Calculated properties

With DFT-PBEsol, we obtain for Mn4Fe7RhSi4 in P-43m a volume of 10.8 Å³ per atom.